First-principles data

compound & symmetry & functional & remark & result \\
\hline
BaErMn2O5 & P4/nmm & HSE06 & 4f moments left out & magnitude of the largest Mn magnetic moment within atomic spheres 3.94 μB \\
ScPt2In & P4/mmm & r²SCAN & - & volume-specific absorption cross-section σ_abs/V of a small sphere in H₂O (400–700 nm) 14 μm²/μm³; volume-specific absorption cross-section σ_abs/V of a small sphere in H₂O (700–1350 nm) 5.8 μm²/μm³ \\